ordered Hf3Zr0.5Ti0.5CN3 (No. 6) by GGA-PBEsol (remark: doubtful: it includes the strain energy of another functional's geometry) => ΔH_mix relative to Hf3ZrCN3 (R3m) and Hf3TiCN3 (R3m) 6.167 meV atom⁻¹